According to RPA@r2SCAN, W₂B₂C (space group Imm2) (remark: doubtful: the cell and its end members may not have kept one structure) has an E_mix (ref. W₂B₃ and W₂C₃, both Imm2) of 239.9 meV per atom.